Calculations on a (112̄0)-oriented Na₃LaCl₆ surface (#148) (slab thickness = 10.5 Å) with PBEsol+D3(BJ) (remark: doubtful: it includes the strain energy of another functional's geometry) yield a surface energy σ of 0.48 J m-2. Calculations on a neutral vacancy on the F sublattice (site 2 of 3) in Rb₄KF₅ (#71) (supercell size: 30 atoms) with r2SCAN meta-GGA yield an average outward relaxation of the first-neighbor shell around the defect of 0.115 Å and a maximum change in position of a host atom of 0.125 Å.